Computed values

crystal; symmetry; functional; result
Zr₃Zn₃Ga; Imm2, orthorhombic; r²SCAN; ρλ along the worst axis 51.6 ×10⁻¹⁶ Ω m²
Sr₂AgSn₃; Cm, monoclinic; r²SCAN; ρλ along the worst axis 59.6 ×10⁻¹⁶ Ω m²
Ti5VFe4; P4/mmm; r²SCAN; ρλ along the worst axis 46.5 ×10⁻¹⁶ Ω m²
ScPt₂In₇; I4/mmm, tetragonal; r²SCAN; ρλ along the worst axis 28.9 ×10⁻¹⁶ Ω m²
Mg₃AuZn₂; Cmmm, orthorhombic; r²SCAN; ρλ along the worst axis 10.1 ×10⁻¹⁶ Ω m²
LaCoRuGe₂; I4̄m2, tetragonal; r²SCAN; ρλ along the worst axis 23.2 ×10⁻¹⁶ Ω m²
V3Mn2Rh; P4/mmm; r²SCAN; "ρλ along the worst axis 12.4 ×10⁻¹⁶ Ω m²; charge-current spin polarization Pj -56 %"
MgIn₄Sn; P6̄m2, hexagonal; r²SCAN; ρλ along the worst axis 8.91 ×10⁻¹⁶ Ω m²
Ag7Se3F; Cm; r²SCAN; ρλ along the worst axis 316 ×10⁻¹⁶ Ω m²
Ti5CuZn2; I4/mmm; r²SCAN; ρλ along the worst axis 86.2 ×10⁻¹⁶ Ω m²
Mg7InGa5; Imm2; r²SCAN; ρλ along the worst axis 19.3 ×10⁻¹⁶ Ω m²
UFeGeN; P4/nmm, tetragonal; r²SCAN; "ρλ along the worst axis 24.1 ×10⁻¹⁶ Ω m²; charge-current spin polarization Pj 10 %"
Y2Zn6Ge3; P-62m; r²SCAN; ρλ along the worst axis 58.0 ×10⁻¹⁶ Ω m²
Ni19Ge12; C2; r²SCAN; ρλ along the worst axis 21.5 ×10⁻¹⁶ Ω m²
Y5Sc3; P4mm; r²SCAN; ρλ along the worst axis 199 ×10⁻¹⁶ Ω m²
YZnGa; P63/mmc; r²SCAN; ρλ along the worst axis 34.3 ×10⁻¹⁶ Ω m²
Ta₂Nb₂C₃; C2/m, monoclinic; r²SCAN; ρλ along the worst axis 15.6 ×10⁻¹⁶ Ω m²
BaPd₂InSi; P4/nmm, tetragonal; r²SCAN; ρλ along the worst axis 25.3 ×10⁻¹⁶ Ω m²
Mg₈RhIn₅; I4̄, tetragonal; r²SCAN; ρλ along the worst axis 21.2 ×10⁻¹⁶ Ω m²
NiCuAl; Pnma, orthorhombic; r²SCAN; ρλ along the worst axis 16.3 ×10⁻¹⁶ Ω m²
FeNi₈B₂; C2/m, monoclinic; r²SCAN; ρλ along the worst axis 18.9 ×10⁻¹⁶ Ω m²
CaPt₃Al₅; Pnma, orthorhombic; r²SCAN; ρλ along the worst axis 34.1 ×10⁻¹⁶ Ω m²
TiMo₃Ga₂C₂; P3m1, trigonal; r²SCAN; ρλ along the worst axis 82.3 ×10⁻¹⁶ Ω m²
Ca2La; Cmcm; r²SCAN; "ρλ along the worst axis 64.5 ×10⁻¹⁶ Ω m²; charge-current spin polarization Pj 15 %"
LaCu3Al2; Cmcm; r²SCAN; ρλ along the worst axis 20.6 ×10⁻¹⁶ Ω m²
Y6PtTe2; P-62m; r2SCAN+rVV10; "ρλ along the worst axis 59.0 ×10⁻¹⁶ Ω m²; charge-current spin polarization Pj 60 %"
WFe2Ni9; P4/mmm; r²SCAN; ρλ along the worst axis 152 ×10⁻¹⁶ Ω m²
SrY₃Rh₈; R3m, rhombohedral; r²SCAN; ρλ along the worst axis 17.0 ×10⁻¹⁶ Ω m²
Ca₃SbO₆; C2/m, monoclinic; r²SCAN; "ρλ along the worst axis 370 ×10⁻¹⁶ Ω m²; charge-current spin polarization Pj -100 %"
TiTaIrPt; I4̄m2, tetragonal; r²SCAN; ρλ along the worst axis 12.2 ×10⁻¹⁶ Ω m²
δ-AuSn; -; r²SCAN; ρλ along the worst axis 13.4 ×10⁻¹⁶ Ω m²
La₈GaSn₂; C2/m, monoclinic; r²SCAN; "ρλ along the worst axis 38.0 ×10⁻¹⁶ Ω m²; charge-current spin polarization Pj 7 %"